When out-diffusion of hydrogen at the (110) face of copper (hydrogen at 1.8 atoms/nm², resurfacing from the most favorable site at most 2.15 Å deep to the most favorable surface site, quantum tunneling not included) is calculated with BEEF-vdW + harmonic transition-state theory on rescaled rev-vdW-DF2 geometries and vibrations, the rate constant at 200 °C expressed as log₁₀(k/s⁻¹) is 8.8, the rate constant at 300 °C expressed as log₁₀(k/s⁻¹) is 9.5 and the rate constant at 400 °C expressed as log₁₀(k/s⁻¹) is 10.0.
We ran r2SCAN+rVV10 on rescaled rev-vdW-DF2 geometries on the Si-terminated (112) slab of tetragonal MoSi2 with Hf substituted at one Si site 0.5 Å below the surface (remark: the same calculation in rev-vdW-DF2 missed its lab check on pure metals) and found that its Hf_Si defect formation energy with chemical potentials from solid Hf and solid Si is 0.03 eV and its ΔE_seg (this site minus the equivalent site at 4.4 Å depth) is -1.12 eV.
We ran r2SCAN on B on Si's site next to Mg on Si's site in α-quartz SiO2 (P3221) (charge 0, C1 symmetry, local vibrational mode: the highest of 4) (remark: its lab check passed, but had no case like this) and found that its isotopic shift Δν in the harmonic approximation (¹⁰B relative to ¹¹B at the B atom of the defect) is 39.3 cm-1.
When one HF molecule in amorphous Si28B24N54C8H10 cell representing SiBCN with 8 at.% H (at one cell's bottleneck, in a ring of 5 Si, 4 B, 1 C and 8 N atoms, centred 1.73 Å from the nearest atom of the undisturbed glass, closest contact F to H 1.79 Å, at the transition state) is calculated with r2SCAN+rVV10 (remark: the glass is a bond-switching model; for the intact gas, which may also react with the glass), the harmonic vibrational frequency of the guest's highest mode with the glass atoms frozen is 3470 cm-1, the 2nd highest guest harmonic frequency in the frozen-host approximation is 760 cm-1, the 3rd highest guest harmonic frequency in the frozen-host approximation is 290 cm-1, the 4th highest harmonic frequency of the guest (host atoms fixed) is 200 cm-1 and the 5th highest harmonic frequency of the guest (host atoms fixed) is 160 cm-1.
When the Br-loss channel forming AsBr⁻ in DEA to gaseous AsBr2 is calculated with B2GP-PLYP-D3(BJ)//ωB97X-D3(BJ) (remark: not checked against measurements), the 0 K thermochemical limit for the reaction is 1.25 eV.
When B trapped at a vacancy in Co (cobalt) (Fm-3m, no. 225) (ferromagnetic, B with 12 Co neighbors) is calculated with RPBE, the ħω_min of the three B normal modes (frozen host) is 13 meV, the energy quantum of the second-highest of the three localised boron vibrations with the host held fixed is 13 meV and the ħω_max of the three B modes (fixed host) is 13 meV.
We ran HISS on non-defect O atom near the interface of a-InGaZnO4 with an a-SiO2 overlayer (0.3 Å into the amorphous SiO2 from interface 1, total charge +1, reaction: O-H → H on another O, sought towards the channel's middle) (remark: one path at one site in one model; not checked against measurements) and found that its forward reaction barrier is 0.51 eV, its E_TS − E_FS is 1.10 eV and its ΔE = E_final − E_initial is -0.59 eV.
When C6H6(ads) on Ru(10-11) is calculated with optB88-vdW//rev-vdW-DF2 (remark: the same calculation in rev-vdW-DF2 missed its lab check on binding energies), the harmonic ΔG_ads at 200 °C, 10 Pa is -1.17 eV, the harmonic ΔG_ads at 300 °C, 10 Pa is -0.90 eV and the harmonic ΔG_ads at 400 °C, 10 Pa is -0.64 eV.
We ran PBEsol ΔSCF on r2SCAN+rVV10 geometries on a surface Zn atom (bonded to 3 O, and to Cl of the adsorbate; 0.8 Å below the adsorbate-free surface's top heavy atom) beside intact adsorbed AlMe2Cl on amorphous InGaZnO4 with 6.9 OH per nm² (coverage 0.86 per nm²) (remark: its lab check passed, but had no case like this; one small patch, and a learned potential made the glass; the surface is metastable, as it has a lower form; its calibration, in a metal, may not carry over; a bond of the surface opens) and found that its BE(Zn 2p3/2) relative to E_vac of the surface prior to adsorption (single-line experimental calibration) is 1026.41 eV.
When Fe migration by the vacancy mechanism in TiN (Fm-3m) (on Ti's site, paired with a vacancy of Ti) is calculated with r2SCAN, the Bader charge on Fe at the saddle point is 0.97 e, the m_Fe at the TS is 2.77 μB, the saddle-point relaxation volume is 3.2 Å^3, the shortest Fe–N separation in the transition-state geometry is 1.97 Å and the shortest Fe–Ti separation in the transition-state geometry is 2.43 Å.
When tetrakis(dimethylamido)hafnium adsorbed on a full inhibitor layer of trichloro(propyl)silane (bound by Si(nPr)Cl3 + H* → SiC3H7Cl2* + HCl; 2.5 per nm²), less one molecule per cell, on a-HfO2 with an OH site density of 6.7 sites/nm² (1.19 nm² slab cell, gas phase at 10 Pa) is calculated with transition-state theory on optB88-vdW//r2SCAN+rVV10 (remark: not checked against measurements; one patch of a glass that a learned potential made; with estimated vibrations), the log10 of the equilibrium site occupancy (fraction of sites) by the intact molecule at 250 °C, neglecting reactions is -3.8.
We ran r2SCAN with semicore states on an O atom (bonded to 3 Ga at 1.84 to 1.89 Å) in non-crystalline Ga-Zn oxide of metal composition Ga:Zn = 5:1 (quenched, defect-free, sample ID 2) (remark: such values missed their lab check; a learned potential made the glass) and found that its NQCC C_Q for ¹⁷O is 6.44 MHz.
We ran B2GP-PLYP-D3(BJ)//ωB97X-D3(BJ) on the gas-phase dissociation GaMe3(NMe3) → GaMe3 + NMe3 (remark: not checked against measurements) and found that its ΔE_diss(0 K) is 0.94 eV.
We ran transition-state theory on rev-vdW-DF2//r2SCAN+rVV10 on the reaction SnH4(g) → SnH3* + H* (dissociative adsorption) at neighbouring atoms of two dimers in one row (bare Si and bare Si) on clean Si(001)-(2×1) (2.36 nm² simulation cell) (remark: r2SCAN+rVV10 missed its lab check on barriers; a barrierless path may exist; a state with two lone dangling bonds may have a lower, spin-polarized form) and found that its log10 of the reaction rate per free site in s⁻¹ from the gas at 1 Torr and 1000 °C is 4.3, its log₁₀ of the first-order rate constant for reaction from the adsorbed state, in s⁻¹, at 400 °C is 11.4, its log₁₀ of the first-order rate constant for reaction from the adsorbed state, in s⁻¹, at 600 °C is 11.6, its log₁₀ of the first-order rate constant for reaction from the adsorbed state, in s⁻¹, at 800 °C is 11.6 and its log₁₀ of the first-order rate constant for reaction from the adsorbed state, in s⁻¹, at 1000 °C is 11.7.
When the surface reaction CH4_ads → CH3_ads + H_ads on single-crystal Pt(111) is calculated with harmonic transition-state theory on RPBE//rev-vdW-DF2, the log10 of the reverse rate constant in s⁻¹ at 300 °C, per site at unit coverages is 6.4 and the log10 of the reactive sticking coefficient at 300 °C is -10.2.
We ran r2SCAN on N on O's site in amorphous Ga2O3 (at an O site originally bonded to Ga at 1.86 Å, Ga at 1.89 Å, Ga at 1.96 Å) (remark: a learned potential made the glass; not checked against measurements, and a related check on crystals missed; one site in one model) and found that its E(1-/1+) - E_VBM is 0.82 eV.
We ran r2SCAN ΔSCF on r2SCAN+rVV10 geometries on a Ge atom (in GeH2; bonded to 2 H, and to 2 Ru of the surface) of reacted GeH4 (split into GeH2 (on Ru) and 2 × H (on Ru)) on bare RuAl(110) (coverage 1.00 per nm²) (remark: not checked against measurements; a 3p hole stands in for the 3d one; other products may be lower) and found that its Ge 3d5/2 binding energy shift relative to Ge bonded to 4 H in gas-phase GeH4, with the work function of the adsorbate-free surface added is -3.63 eV, its Ge 3d5/2 binding-energy shift excluding final-state relaxation, with the pre-adsorption surface work function added (reference: Ge bonded to 4 H in gas-phase GeH4) is 0.00 eV and its core-hole relaxation component of the germanium 3d5/2 binding energy shift relative to Ge bonded to 4 H in an isolated GeH4 molecule, vacuum-aligned by adding the work function of the adsorbate-free slab is -3.63 eV.
When the gas-phase ion-pair formation e⁻ + SiMe2Cl → SiMeCl⁺ + CH3⁻ + e⁻ is calculated with CCSD(T)//ωB97X-D3(BJ) (remark: not checked against measurements), the 0 K thermochemical limit for the reaction is 10.93 eV.
We ran optB88-vdW//rev-vdW-DF2 on the surface reaction MoN(PF3)(ads) → Mo(PF3)(ads) + N(ads) on the Mo/N termination of β-Mo2N(001) (remark: this method puts whole depositions too far uphill) and found that its reaction energy with each species adsorbed separately is 0.33 eV.
We ran r2SCAN+rVV10 on a free-standing (100) film of 6 cation layers cut from rutile (P42/mnm) SnO2 (2×1 cell, with 2 NH3 taken up on each face per 30 Å² cell) (remark: not checked against measurements) and found that its Δd_1,2/d_bulk (cation layers counted from the surface, average of both surfaces) is 1.0 %, its Δd_2,3/d_bulk (cation layers counted from the surface, average of both surfaces) is 0.1 % and its Δd_3,4/d_bulk (cation layers counted from the surface, average of both surfaces) is 0.1 %.
When a ferroelectric o-phase (Pca21) Hf0.5Zr0.5O2 (001) layer between two grounded Ti-terminated TiN (111) contacts (8 cation planes thick, ordered alloy, rock-salt TiN strained to fit the film, abrupt single-domain model, polarization counted from cubic fluorite, with Ti in place of all the outermost cations at its top interface, polarized away from the top interface) is calculated with r2SCAN+rVV10 (remark: not checked against measurements; the film became distorted at an interface; the reference film became distorted at an interface), the top-interface n-type SBH change from its stoichiometric value is 0.43 eV.
We ran r2SCAN on a Ga atom (bonded to 4 O; 3.94 Å from the defect) at an O vacancy holding two H (charge 0; as two H on metals; the missing O was bonded to 3 In and 1 Ga; nearest metals Ga at 1.9 Å, In at 2.2 Å, In at 2.3 Å, In at 2.5 Å and In at 3.4 Å) in amorphous In-Ga oxide (In:Ga = 2:1) (remark: not checked against measurements; a learned potential made the glass; with the core hole its sign may differ) and found that its initial-state contribution to the Ga 1s binding energy shift from the average over Ga atoms in the defect-free film is 0.11 eV and its initial-state contribution to the Ga 1s binding energy shift, referenced to the same atom with no defect present is 0.00 eV.
When Sc_Hf at the 180° domain wall on (010) in polar orthorhombic HfO2 (space group Pca2_1) (Pbca-like wall, tetragonal mode reversed, polar layers in registry, charge state -1, defect at (0, 0, 0) in the nonpolar parent cell, one defect per 53 Å² of wall, wall motion with O passing through the cation plane) is calculated with LDA on r2SCAN+rVV10 geometries (remark: not checked against measurements; uncorrected for its images' field, which can attract the wall), the domain-wall step barrier through the defect, easier direction is 0.899 eV, the activation energy of the single wall step that crosses the defect, taken in the harder direction is 0.908 eV, the E_a for domain-wall motion past the defect (overall, easy direction) is 0.899 eV and the ΔE_barrier for the DW to pass the defect, overall, harder direction is 0.908 eV.
When gaseous TaH2⁺ (triplet, cation of: tantalum dihydride) is calculated with PBE0-D3(BJ)//ωB97X-D3(BJ) (remark: the singlet is spin-contaminated, so the true gap is probably about twice this), the singlet–triplet splitting ΔE_ST (singlet minus triplet, no ZPE) is 0.23 eV.